Relaxed structures from a DFT study of Nb on Si's site at the Si core of the basal 90° Shockley partial in SiC (P63mc)

They can include metastable forms and reference structures, such as a clean host or a free molecule. Learned potentials proposed many of the starting structures, and made any amorphous part.

The defect in the dipole's cell (C448NbSi447, charge +1), relaxed in r2SCAN:
896
Lattice="19.5527 -20.1928 -1.5565 17.7566 20.1928 1.5522 0 0 12.3107" pbc="T T T"
Si 8.975 -2.387 -0.185
C 8.891 -5.505 -0.063
C 17.582 -17.965 -0.013
Si 19.374 -17.341 -0.009
C 19.456 -15.449 -0.01
Si 15.94 -14.796 -0.011
Si 21.245 -14.823 -0.011
C 15.969 -12.907 -0.011
C 21.284 -12.92 -0.013
Si 14.205 -12.277 -0.011
Si 19.512 -12.288 -0.012
Si 24.853 -12.309 -0.02
C 14.204 -10.404 -0.012
C 19.52 -10.396 -0.011
C 24.866 -10.394 -0.015
Si 12.428 -9.792 -0.014
Si 17.741 -9.767 -0.011
Si 23.083 -9.756 -0.013
Si 28.436 -9.763 -0.017
C 12.411 -7.919 -0.019
C 17.719 -7.874 -0.01
C 23.076 -7.842 -0.01
C 28.448 -7.827 -0.01
Si 8.884 -7.353 -0.035
Si 14.17 -7.284 -0.012
Si 19.487 -7.242 -0.009
Si 24.856 -7.201 -0.008
Si 30.248 -7.218 -0.013
C 14.128 -5.407 -0.009
C 19.432 -5.351 -0.008
C 24.825 -5.281 -0.005
C 30.283 -5.304 -0.012
Si 10.645 -4.888 -0.019
Si 5.413 -4.812 -0.021
Si 15.871 -4.749 -0.007
Si 21.193 -4.705 -0.008
Si 32.108 -4.699 -0.007
Si 26.608 -4.637 0.04
C 10.653 -3.057 -0.009
C 5.495 -2.926 -0.019
C 15.77 -2.858 0.001
C 21.074 -2.809 -0.009
C 32.217 -2.794 -0.002
Si 13.985 -2.254 0.003
Si 3.797 -2.237 0.01
Si 19.252 -2.196 -0.005
Si 24.58 -2.096 0.019
Si 30.454 -2.124 -0.014
C 13.781 -0.367 0.027
C 19.045 -0.311 -0.002
C 36.019 -0.304 -0.005
C 4.059 -0.345 0.071
Si 5.936 0.244 0.122
Si 11.988 0.228 0.07
C 26.492 -2.688 0.17
Si 27.141 0.558 0.4
Si 9.405 0.204 1.201
C 8.075 -3.028 1.362
Si 25.048 0.541 1.414
C 8.966 2.096 1.412
C 20.235 -17.979 1.533
C 22.121 -15.464 1.529
C 16.806 -15.434 1.527
Si 18.585 -14.808 1.527
Si 23.921 -14.85 1.521
C 13.325 -12.885 1.528
C 18.623 -12.913 1.527
C 23.954 -12.937 1.521
Si 16.856 -12.282 1.527
Si 22.179 -12.295 1.525
C 11.548 -10.413 1.527
C 16.859 -10.399 1.527
C 22.191 -10.392 1.526
C 27.541 -10.406 1.521
Si 9.772 -9.808 1.524
Si 15.083 -9.778 1.527
Si 20.407 -9.762 1.528
Si 25.761 -9.755 1.525
C 9.765 -7.944 1.511
C 15.062 -7.895 1.526
C 20.39 -7.861 1.529
C 25.764 -7.828 1.528
Si 11.529 -7.326 1.526
Si 16.822 -7.258 1.529
Si 22.164 -7.226 1.53
Si 27.552 -7.192 1.534
C 6.26 -5.456 1.515
C 11.509 -5.465 1.529
C 16.77 -5.372 1.532
C 22.115 -5.329 1.531
C 27.561 -5.262 1.545
Si 8.032 -4.877 1.457
Si 13.24 -4.788 1.529
Si 18.521 -4.726 1.532
Si 23.883 -4.673 1.536
Si 29.397 -4.663 1.532
C 2.897 -2.871 1.542
C 13.166 -2.897 1.541
C 18.405 -2.833 1.535
C 23.753 -2.776 1.543
C 29.471 -2.762 1.528
Si 6.377 -2.358 1.526
Si 11.395 -2.311 1.526
Si 16.602 -2.216 1.542
Si 21.914 -2.17 1.538
Si 33.15 -2.176 1.537
C 21.674 -0.289 1.535
C 33.372 -0.283 1.504
Si 19.875 0.332 1.543
Si 35.173 0.337 1.526
Si 29.935 0.393 1.525
C 14.377 2.178 1.55
C 19.715 2.223 1.543
Si 5.184 2.797 1.544
Si 10.75 2.757 1.515
Si 16.147 2.822 1.546
Si 21.455 2.871 1.543
Si 31.861 2.892 1.545
C 5.249 4.699 1.535
C 10.686 4.66 1.53
C 16.064 4.713 1.542
C 21.39 4.753 1.547
C 31.92 4.776 1.543
Si 7.057 5.308 1.508
Si 12.467 5.315 1.539
Si 17.833 5.357 1.543
Si 28.424 5.458 1.549
C 7.078 7.232 1.526
C 12.443 7.226 1.54
C 17.797 7.251 1.543
C 23.116 7.286 1.549
C 28.425 7.32 1.543
Si 10.655 7.852 1.537
Si 16.012 7.869 1.543
Si 21.339 7.89 1.545
Si 26.65 7.917 1.549
C 10.66 9.773 1.541
C 16.009 9.764 1.544
C 21.329 9.767 1.543
C 26.644 9.775 1.539
Si 14.233 10.399 1.544
Si 19.559 10.397 1.543
Si 24.868 10.384 1.54
C 14.257 12.306 1.547
C 19.575 12.287 1.544
C 24.867 12.25 1.535
Si 16.047 12.927 1.547
Si 21.35 12.899 1.542
C 16.106 14.822 1.55
C 21.394 14.781 1.543
Si 17.902 15.449 1.55
C 11.154 -0.422 1.592
C 1.351 -0.316 1.551
C 16.384 -0.331 1.559
Si 3.158 0.303 1.568
Si 14.563 0.285 1.583
C 3.356 2.195 1.551
C 30.082 2.283 1.558
C 24.902 2.391 1.552
Si 26.654 3 1.61
C 26.661 4.849 1.575
Si 23.139 5.411 1.555
C 18.018 17.345 1.556
Si 16.274 17.993 1.554
Si 27.686 -2.082 1.65
C 28.155 -0.235 1.735
C 6.748 -0.522 1.758
C 8.279 -0.527 2.472
Si 8.81 -2.358 2.906
Si 8.883 -7.34 3.046
C 8.88 -5.481 3.02
Si 10.618 -4.832 3.049
Si 24.671 -2.115 3.047
C 30.824 -0.251 3.016
C 24.398 -0.235 3.005
Si 7.942 2.719 2.971
C 7.954 4.643 3.026
C 17.577 -17.965 3.066
Si 19.37 -17.34 3.069
C 19.453 -15.448 3.067
Si 15.95 -14.783 3.067
Si 21.242 -14.822 3.066
C 15.976 -12.899 3.067
C 21.282 -12.919 3.064
Si 14.208 -12.278 3.068
Si 19.511 -12.288 3.066
Si 24.855 -12.311 3.057
C 14.206 -10.407 3.067
C 19.52 -10.396 3.067
C 24.867 -10.396 3.063
Si 12.431 -9.796 3.065
Si 17.74 -9.768 3.067
Si 23.084 -9.756 3.065
Si 28.435 -9.762 3.063
C 12.417 -7.929 3.06
C 17.718 -7.875 3.068
C 23.077 -7.842 3.067
C 28.445 -7.829 3.072
Si 14.172 -7.285 3.063
Si 19.486 -7.243 3.068
Si 24.858 -7.199 3.068
Si 30.241 -7.211 3.075
C 14.131 -5.408 3.064
C 19.431 -5.352 3.071
C 24.832 -5.284 3.068
C 30.27 -5.291 3.083
Si 5.414 -4.818 3.065
Si 15.87 -4.747 3.07
Si 21.192 -4.708 3.071
Si 32.1 -4.701 3.075
Si 26.622 -4.622 3.078
C 5.502 -2.94 3.072
C 10.576 -2.938 3.056
C 15.766 -2.854 3.078
C 21.068 -2.815 3.074
C 32.196 -2.805 3.079
C 26.573 -2.687 3.086
Si 3.792 -2.247 3.08
Si 13.975 -2.248 3.085
Si 19.25 -2.198 3.076
Si 30.431 -2.113 3.074
C 13.694 -0.366 3.14
C 3.977 -0.349 3.11
C 19.035 -0.314 3.075
C 36.009 -0.302 3.076
Si 5.769 0.241 3.146
Si 0.512 0.322 3.094
Si 17.236 0.312 3.087
Si 22.536 0.365 3.052
Si 32.572 0.36 3.053
C 6.07 2.132 3.067
C 11.659 2.12 3.086
C 17.063 2.205 3.082
C 22.346 2.249 3.082
C 32.711 2.253 3.077
Si 2.491 2.832 3.093
Si 13.449 2.782 3.089
Si 18.815 2.846 3.08
Si 24.061 2.935 3.105
Si 34.489 2.871 3.077
Si 29.277 2.999 3.094
C 13.374 4.681 3.08
C 18.736 4.732 3.082
C 24.026 4.803 3.102
C 29.298 4.848 3.083
Si 9.758 5.279 3.064
Si 15.154 5.335 3.082
Si 20.494 5.377 3.084
Si 25.778 5.448 3.11
Si 31.07 5.435 3.082
C 9.758 7.209 3.074
C 15.121 7.238 3.082
C 20.461 7.264 3.083
C 25.768 7.311 3.092
Si 7.979 7.863 3.069
Si 13.333 7.858 3.081
Si 18.681 7.879 3.082
Si 23.992 7.907 3.087
Si 29.31 7.918 3.083
C 13.334 9.765 3.083
C 18.673 9.765 3.082
C 23.984 9.771 3.08
Si 11.557 10.414 3.082
Si 16.901 10.398 3.082
Si 22.212 10.392 3.081
C 11.576 12.337 3.088
C 16.923 12.296 3.084
C 22.219 12.271 3.08
Si 13.376 12.944 3.086
Si 18.705 12.918 3.084
Si 23.992 12.869 3.074
C 13.426 14.845 3.09
C 18.76 14.807 3.087
Si 20.546 15.428 3.085
Si 15.238 15.464 3.09
C 15.351 17.363 3.094
Si 18.922 17.979 3.095
Si 11.817 0.219 3.187
C 27.523 2.378 3.151
Si 27.875 0.571 3.451
Si 8.341 0.214 4.293
C 8.06 -3.007 4.496
Si 29.975 0.539 4.473
C 8.795 2.082 4.502
C 20.233 -17.978 4.607
Si 22.04 -17.358 4.61
C 22.12 -15.463 4.603
C 16.804 -15.436 4.606
Si 18.585 -14.81 4.607
Si 23.92 -14.848 4.596
C 13.321 -12.893 4.607
C 18.623 -12.913 4.606
C 23.954 -12.936 4.596
Si 16.856 -12.282 4.607
Si 22.178 -12.295 4.602
C 11.549 -10.413 4.604
C 16.859 -10.399 4.607
C 22.191 -10.393 4.604
C 27.54 -10.408 4.599
Si 9.773 -9.809 4.599
Si 15.083 -9.776 4.605
Si 20.408 -9.761 4.605
Si 25.761 -9.754 4.602
C 9.766 -7.947 4.584
C 15.061 -7.893 4.604
C 20.392 -7.859 4.607
C 25.762 -7.827 4.607
Si 11.528 -7.324 4.59
Si 16.821 -7.258 4.606
Si 22.168 -7.223 4.607
Si 27.546 -7.182 4.612
C 6.26 -5.462 4.597
C 11.507 -5.46 4.582
C 16.768 -5.373 4.609
C 22.123 -5.323 4.608
C 27.538 -5.244 4.624
Si 8.023 -4.868 4.556
Si 13.246 -4.799 4.603
Si 18.52 -4.727 4.61
Si 23.899 -4.668 4.606
Si 29.346 -4.609 4.608
C 2.901 -2.865 4.621
C 13.18 -2.919 4.613
C 18.402 -2.834 4.613
C 23.804 -2.764 4.599
C 29.344 -2.631 4.604
Si 11.414 -2.365 4.626
Si 6.38 -2.299 4.609
Si 16.602 -2.217 4.617
Si 21.937 -2.17 4.603
Si 33.143 -2.176 4.609
C 1.366 -0.317 4.641
C 16.397 -0.332 4.624
C 21.683 -0.291 4.581
C 33.367 -0.284 4.607
Si 14.588 0.287 4.64
Si 19.879 0.33 4.603
Si 35.168 0.337 4.617
Si 25.109 0.392 4.601
C 3.37 2.19 4.634
C 14.393 2.18 4.623
C 19.713 2.222 4.617
C 24.953 2.287 4.634
C 30.14 2.387 4.622
Si 10.681 2.684 4.598
Si 5.204 2.783 4.627
Si 16.154 2.825 4.621
Si 21.453 2.869 4.618
Si 31.893 2.936 4.618
C 10.653 4.62 4.61
C 5.256 4.689 4.615
C 16.068 4.714 4.62
C 21.388 4.753 4.622
C 31.94 4.806 4.619
Si 7.064 5.295 4.587
Si 12.45 5.295 4.616
Si 17.835 5.358 4.62
Si 23.135 5.42 4.628
Si 28.424 5.447 4.632
C 7.08 7.224 4.604
C 12.435 7.215 4.617
C 17.798 7.252 4.621
C 23.113 7.292 4.625
C 28.425 7.313 4.624
Si 10.653 7.853 4.614
Si 16.013 7.87 4.62
Si 21.337 7.893 4.622
Si 26.65 7.915 4.628
C 10.659 9.772 4.618
C 16.009 9.764 4.621
C 21.328 9.768 4.62
C 26.644 9.773 4.617
Si 14.233 10.401 4.621
Si 19.558 10.397 4.621
Si 24.869 10.386 4.618
C 14.257 12.308 4.624
C 19.575 12.286 4.622
C 24.868 12.255 4.612
Si 16.048 12.928 4.624
Si 21.35 12.898 4.62
C 16.106 14.822 4.627
C 21.394 14.779 4.621
Si 17.902 15.45 4.627
C 18.017 17.349 4.634
Si 16.271 17.994 4.632
Si 27.386 -2.059 4.674
C 6.596 -0.402 4.688
Si 3.186 0.299 4.667
Si 26.663 2.976 4.678
C 26.66 4.833 4.651
C 11.023 -0.535 4.835
C 26.888 -0.231 4.798
C 9.482 -0.555 5.513
Si 8.975 -2.387 5.971
C 17.582 -17.965 6.142
Si 19.374 -17.341 6.146
C 19.456 -15.449 6.145
Si 15.939 -14.797 6.145
Si 21.245 -14.823 6.144
C 15.969 -12.907 6.144
C 21.284 -12.92 6.142
Si 14.205 -12.277 6.144
Si 19.512 -12.288 6.144
Si 24.853 -12.31 6.135
C 14.204 -10.404 6.143
C 19.52 -10.396 6.144
C 24.866 -10.396 6.141
Si 12.428 -9.792 6.142
Si 17.741 -9.767 6.145
Si 23.083 -9.756 6.143
Si 28.435 -9.764 6.138
C 12.411 -7.919 6.137
C 17.719 -7.874 6.145
C 23.076 -7.842 6.146
C 28.446 -7.831 6.145
Si 8.884 -7.354 6.12
Si 14.169 -7.284 6.143
Si 19.487 -7.242 6.146
Si 24.857 -7.199 6.146
Si 30.241 -7.211 6.136
C 8.891 -5.505 6.092
C 14.128 -5.407 6.146
C 19.432 -5.351 6.147
C 30.268 -5.291 6.132
Si 10.645 -4.888 6.136
Si 5.413 -4.812 6.134
Si 15.871 -4.749 6.149
Si 21.194 -4.706 6.145
Si 32.094 -4.694 6.142
C 10.653 -3.057 6.146
C 5.496 -2.926 6.136
C 21.074 -2.811 6.141
C 32.177 -2.787 6.137
Si 19.253 -2.197 6.148
Si 30.393 -2.111 6.121
C 24.225 -0.258 6.104
C 36.019 -0.304 6.149
C 30.646 -0.22 6.079
Si 22.477 0.355 6.129
Si 32.506 0.371 6.124
C 11.686 2.121 6.141
Si 7.953 2.723 6.09
C 7.957 4.646 6.125
Si 9.758 5.282 6.144
Si 7.978 7.862 6.146
C 24.829 -5.282 6.152
Si 26.619 -4.622 6.18
C 15.769 -2.858 6.156
C 26.566 -2.686 6.238
Si 13.984 -2.255 6.158
Si 3.797 -2.238 6.166
Si 24.63 -2.11 6.165
C 13.78 -0.367 6.182
C 4.059 -0.345 6.226
C 19.045 -0.312 6.152
Si 11.987 0.228 6.226
Si 0.507 0.323 6.167
Si 17.23 0.312 6.165
C 6.1 2.142 6.183
C 17.061 2.204 6.162
C 22.339 2.249 6.153
C 32.7 2.254 6.156
C 27.511 2.353 6.23
Si 13.461 2.794 6.153
Si 18.816 2.843 6.158
Si 24.057 2.939 6.155
Si 29.267 2.946 6.177
Si 34.485 2.868 6.158
C 13.379 4.688 6.155
C 18.736 4.73 6.159
C 24.023 4.805 6.16
C 29.291 4.816 6.17
Si 15.157 5.338 6.157
Si 20.494 5.376 6.161
Si 25.778 5.444 6.183
Si 31.063 5.423 6.16
C 9.759 7.211 6.152
C 15.123 7.24 6.158
C 20.461 7.263 6.161
C 25.768 7.309 6.169
Si 13.334 7.857 6.155
Si 18.681 7.879 6.16
Si 23.992 7.906 6.163
Si 29.31 7.919 6.16
C 13.335 9.763 6.157
C 18.673 9.765 6.16
C 23.984 9.77 6.157
Si 11.558 10.411 6.158
Si 16.901 10.398 6.16
Si 22.212 10.391 6.159
C 11.579 12.33 6.162
C 16.924 12.296 6.162
C 22.219 12.27 6.158
Si 13.376 12.944 6.163
Si 18.705 12.918 6.161
Si 23.993 12.866 6.153
C 13.426 14.844 6.166
C 18.761 14.808 6.164
Si 20.547 15.43 6.163
Si 15.237 15.463 6.165
C 15.347 17.362 6.169
Si 18.926 17.98 6.174
Si 5.936 0.244 6.278
Si 27.159 0.542 6.525
Si 9.405 0.204 7.356
C 8.075 -3.028 7.518
Si 8.032 -4.877 7.613
Si 25.064 0.542 7.559
C 8.966 2.096 7.568
C 20.235 -17.979 7.688
C 22.121 -15.465 7.684
C 16.806 -15.435 7.683
Si 23.921 -14.85 7.677
Si 18.585 -14.809 7.683
C 13.324 -12.887 7.684
C 18.623 -12.913 7.682
C 23.954 -12.937 7.676
Si 16.856 -12.283 7.682
Si 22.179 -12.295 7.68
C 11.548 -10.413 7.682
C 16.859 -10.4 7.682
C 22.191 -10.393 7.682
C 27.541 -10.406 7.677
Si 9.773 -9.808 7.679
Si 15.083 -9.778 7.682
Si 20.407 -9.763 7.683
Si 25.761 -9.755 7.679
C 9.765 -7.944 7.667
C 15.062 -7.895 7.681
C 20.39 -7.862 7.685
C 25.763 -7.829 7.684
Si 11.529 -7.326 7.681
Si 16.822 -7.258 7.684
Si 22.164 -7.226 7.684
Si 27.552 -7.194 7.687
C 6.26 -5.456 7.671
C 11.509 -5.465 7.684
C 16.769 -5.372 7.687
C 22.114 -5.33 7.686
C 27.562 -5.267 7.699
Si 13.24 -4.788 7.685
Si 18.521 -4.726 7.686
Si 23.882 -4.674 7.684
Si 29.398 -4.665 7.686
C 2.897 -2.871 7.696
C 13.166 -2.897 7.697
C 18.405 -2.833 7.688
C 23.751 -2.778 7.682
C 29.473 -2.765 7.691
Si 6.377 -2.358 7.681
Si 11.395 -2.311 7.681
Si 16.602 -2.217 7.696
Si 21.914 -2.171 7.682
Si 33.15 -2.177 7.672
Si 27.685 -2.092 7.72
C 11.154 -0.422 7.747
C 1.351 -0.316 7.706
C 16.384 -0.331 7.713
C 21.677 -0.29 7.682
C 33.369 -0.283 7.655
Si 3.158 0.303 7.723
Si 14.563 0.285 7.738
Si 19.877 0.332 7.693
Si 35.172 0.337 7.679
Si 29.934 0.392 7.678
C 3.356 2.195 7.706
C 14.377 2.178 7.705
C 19.715 2.223 7.696
C 30.082 2.282 7.715
C 24.903 2.391 7.71
Si 5.184 2.797 7.699
Si 10.75 2.757 7.67
Si 16.147 2.822 7.701
Si 21.456 2.871 7.693
Si 31.86 2.892 7.699
C 5.249 4.699 7.69
C 10.686 4.66 7.686
C 16.064 4.713 7.697
C 21.39 4.753 7.7
C 26.662 4.844 7.733
C 31.92 4.776 7.699
Si 7.057 5.308 7.663
Si 12.467 5.315 7.694
Si 17.833 5.357 7.698
Si 23.139 5.411 7.705
Si 28.424 5.456 7.705
C 7.078 7.232 7.681
C 12.443 7.226 7.695
C 17.797 7.251 7.698
C 23.116 7.286 7.702
C 28.425 7.319 7.699
Si 10.655 7.852 7.692
Si 16.012 7.869 7.698
Si 21.339 7.89 7.699
Si 26.65 7.916 7.704
C 10.659 9.771 7.696
C 16.009 9.763 7.699
C 21.329 9.766 7.698
C 26.644 9.775 7.694
Si 14.233 10.399 7.698
Si 19.559 10.397 7.699
Si 24.868 10.384 7.696
C 14.258 12.305 7.7
C 19.575 12.287 7.7
C 24.867 12.25 7.69
Si 16.048 12.927 7.7
Si 21.351 12.899 7.697
C 16.106 14.821 7.702
C 21.394 14.78 7.698
Si 17.903 15.449 7.703
C 18.018 17.345 7.708
Si 16.274 17.994 7.704
Si 26.655 2.992 7.758
C 6.748 -0.522 7.913
C 28.154 -0.243 7.887
C 8.279 -0.527 8.627
Si 8.81 -2.358 9.061
Si 7.942 2.719 9.127
C 17.578 -17.965 9.221
Si 19.371 -17.341 9.225
C 19.453 -15.448 9.222
Si 15.949 -14.785 9.223
Si 21.242 -14.822 9.221
C 15.975 -12.901 9.223
C 21.282 -12.919 9.22
Si 14.207 -12.279 9.224
Si 19.511 -12.288 9.221
Si 24.856 -12.311 9.213
C 14.206 -10.407 9.222
C 19.52 -10.396 9.222
C 24.868 -10.395 9.219
Si 12.431 -9.796 9.22
Si 17.74 -9.768 9.222
Si 23.083 -9.757 9.221
Si 28.435 -9.763 9.219
C 12.417 -7.929 9.215
C 17.718 -7.875 9.223
C 23.075 -7.844 9.223
C 28.448 -7.827 9.228
Si 8.883 -7.34 9.201
Si 14.172 -7.285 9.218
Si 19.485 -7.243 9.223
Si 24.855 -7.205 9.222
Si 30.248 -7.22 9.225
C 8.88 -5.481 9.175
C 14.131 -5.408 9.219
C 19.431 -5.352 9.226
C 24.824 -5.289 9.224
C 30.286 -5.307 9.227
Si 5.414 -4.818 9.22
Si 10.618 -4.832 9.205
Si 15.87 -4.747 9.226
Si 21.191 -4.708 9.224
Si 32.115 -4.707 9.223
Si 26.608 -4.647 9.214
C 5.501 -2.94 9.228
C 10.576 -2.938 9.211
C 15.766 -2.854 9.233
C 21.068 -2.814 9.224
C 32.237 -2.812 9.217
C 26.498 -2.706 9.152
Si 3.792 -2.247 9.235
Si 13.975 -2.248 9.24
Si 19.249 -2.198 9.228
Si 24.622 -2.103 9.189
Si 30.491 -2.129 9.208
C 19.035 -0.314 9.227
C 30.825 -0.257 9.17
C 36.009 -0.302 9.23
C 24.382 -0.226 9.155
Si 0.512 0.322 9.248
Si 17.236 0.312 9.24
Si 22.523 0.37 9.2
Si 32.575 0.359 9.207
C 6.069 2.132 9.222
C 11.659 2.12 9.241
C 17.063 2.205 9.237
C 22.34 2.253 9.236
C 32.711 2.251 9.232
Si 2.491 2.832 9.248
Si 13.449 2.782 9.245
Si 18.815 2.846 9.234
Si 34.489 2.87 9.232
Si 29.279 2.995 9.25
C 7.954 4.643 9.181
C 13.375 4.681 9.236
C 18.736 4.732 9.236
C 29.297 4.844 9.24
Si 9.758 5.279 9.22
Si 15.154 5.335 9.237
Si 20.494 5.378 9.237
Si 31.069 5.433 9.238
C 9.758 7.209 9.23
C 15.122 7.238 9.237
C 20.461 7.264 9.238
C 25.768 7.311 9.247
Si 7.979 7.862 9.224
Si 13.334 7.858 9.236
Si 18.681 7.879 9.237
Si 23.991 7.906 9.241
Si 29.309 7.917 9.238
C 13.335 9.765 9.237
C 18.673 9.765 9.237
C 23.984 9.771 9.235
Si 11.557 10.413 9.234
Si 16.901 10.398 9.237
Si 22.212 10.392 9.236
C 11.576 12.337 9.235
C 16.923 12.296 9.239
C 22.219 12.271 9.236
Si 13.376 12.944 9.236
Si 18.705 12.918 9.239
Si 23.992 12.869 9.229
C 13.426 14.845 9.234
C 18.76 14.807 9.241
Si 20.546 15.428 9.239
Si 15.238 15.464 9.239
C 15.351 17.363 9.238
Si 18.922 17.979 9.249
C 13.695 -0.366 9.295
C 3.977 -0.349 9.265
Si 5.769 0.241 9.301
Si 11.817 0.219 9.342
C 27.525 2.372 9.312
Si 24.051 2.947 9.252
C 24.022 4.81 9.254
Si 25.777 5.448 9.264
Si 27.861 0.56 9.594
Si 8.34 0.213 10.448
Si 29.98 0.518 10.635
C 9.766 -7.946 10.739
Si 11.528 -7.324 10.745
C 11.507 -5.46 10.737
Si 8.023 -4.868 10.711
C 8.06 -3.007 10.651
C 21.676 -0.288 10.735
C 8.795 2.082 10.658
Si 7.064 5.295 10.743
C 20.233 -17.978 10.762
Si 22.041 -17.358 10.766
C 22.12 -15.463 10.758
C 16.804 -15.437 10.761
Si 18.585 -14.81 10.762
Si 23.92 -14.848 10.752
C 13.321 -12.893 10.762
C 18.622 -12.914 10.761
C 23.954 -12.936 10.752
Si 16.856 -12.283 10.762
Si 22.178 -12.295 10.757
C 11.549 -10.413 10.759
C 16.859 -10.399 10.762
C 22.191 -10.393 10.76
C 27.54 -10.407 10.754
Si 9.773 -9.809 10.754
Si 15.083 -9.776 10.76
Si 20.408 -9.762 10.761
Si 25.763 -9.753 10.758
C 15.061 -7.893 10.76
C 20.392 -7.859 10.762
C 25.766 -7.821 10.762
Si 16.821 -7.257 10.762
Si 22.166 -7.224 10.762
Si 27.553 -7.18 10.767
C 6.26 -5.462 10.752
C 16.769 -5.372 10.764
C 22.121 -5.323 10.763
C 27.552 -5.207 10.777
Si 13.247 -4.799 10.759
Si 18.52 -4.726 10.765
Si 23.892 -4.668 10.761
Si 29.407 -4.637 10.762
C 2.899 -2.865 10.776
C 13.18 -2.919 10.768
C 18.404 -2.833 10.768
C 23.789 -2.762 10.754
C 29.538 -2.705 10.754
Si 11.414 -2.365 10.781
Si 6.38 -2.299 10.764
Si 16.603 -2.217 10.772
Si 21.922 -2.168 10.757
Si 33.16 -2.179 10.764
Nb 27.477 -2.073 10.822
C 6.596 -0.402 10.843
C 1.365 -0.317 10.796
C 16.398 -0.331 10.779
C 33.371 -0.286 10.762
Si 3.185 0.299 10.822
Si 14.589 0.287 10.795
Si 19.873 0.332 10.757
Si 35.171 0.337 10.772
Si 25.041 0.437 10.757
C 3.37 2.19 10.79
C 14.393 2.18 10.778
C 19.71 2.223 10.772
C 24.929 2.314 10.788
C 30.134 2.372 10.778
Si 10.681 2.684 10.754
Si 5.204 2.783 10.783
Si 16.155 2.825 10.776
Si 21.448 2.873 10.773
Si 31.892 2.929 10.774
Si 26.655 2.974 10.836
C 10.653 4.62 10.765
C 5.256 4.689 10.77
C 16.069 4.714 10.775
C 21.387 4.755 10.777
C 26.657 4.831 10.806
C 31.937 4.8 10.775
Si 12.45 5.295 10.771
Si 17.836 5.358 10.775
Si 23.132 5.424 10.783
Si 28.423 5.446 10.788
C 7.08 7.224 10.759
C 12.435 7.215 10.773
C 17.798 7.252 10.776
C 23.112 7.294 10.78
C 28.424 7.312 10.779
Si 10.653 7.853 10.769
Si 16.013 7.87 10.775
Si 21.336 7.894 10.777
Si 26.65 7.915 10.782
C 10.659 9.773 10.773
C 16.009 9.764 10.776
C 21.327 9.768 10.776
C 26.643 9.773 10.772
Si 14.233 10.401 10.775
Si 19.558 10.397 10.776
Si 24.869 10.385 10.773
C 14.257 12.309 10.777
C 19.574 12.287 10.777
C 24.868 12.255 10.767
Si 16.047 12.928 10.778
Si 21.349 12.898 10.775
C 16.105 14.823 10.779
C 21.393 14.779 10.777
Si 17.902 15.45 10.781
C 18.016 17.349 10.787
Si 16.27 17.994 10.783
C 11.023 -0.535 10.991
C 26.79 -0.151 10.959
C 9.482 -0.555 11.668
C 30.658 -0.229 12.24
Si 7.953 2.723 12.245
C 24.201 -0.247 12.266
Si 0.507 0.323 12.323
Si 17.23 0.312 12.322
Si 22.456 0.362 12.29
Si 32.515 0.369 12.282
C 6.1 2.142 12.338
C 11.686 2.121 12.297
C 17.061 2.204 12.318
C 22.331 2.253 12.31
C 32.7 2.252 12.311
Si 13.461 2.794 12.308
Si 18.815 2.844 12.315
Si 29.267 2.944 12.334
Si 34.486 2.867 12.314
Si 24.046 2.95 12.316
C 7.958 4.646 12.28
C 13.38 4.688 12.311
C 18.736 4.73 12.315
C 24.019 4.812 12.318
C 29.291 4.814 12.324
Si 9.758 5.282 12.299
Si 15.157 5.338 12.312
Si 20.494 5.377 12.317
Si 25.776 5.446 12.338
Si 31.062 5.422 12.316
C 9.759 7.212 12.307
C 15.123 7.24 12.313
C 20.461 7.264 12.317
C 25.767 7.31 12.323
Si 7.979 7.862 12.301
Si 13.335 7.857 12.311
Si 18.681 7.879 12.316
Si 23.991 7.906 12.319
Si 29.309 7.919 12.315
C 13.336 9.763 12.313
C 18.673 9.765 12.315
C 23.984 9.771 12.313
Si 11.56 10.409 12.313
Si 16.9 10.398 12.315
Si 22.211 10.392 12.314
C 11.582 12.327 12.317
C 16.922 12.297 12.317
C 22.219 12.27 12.313
Si 13.379 12.942 12.318
Si 18.704 12.918 12.317
Si 23.993 12.866 12.308
C 13.432 14.843 12.322
C 18.76 14.809 12.319
Si 20.546 15.43 12.318
Si 15.241 15.463 12.321
C 15.357 17.361 12.324
Si 18.924 17.98 12.33
C 27.509 2.357 12.388
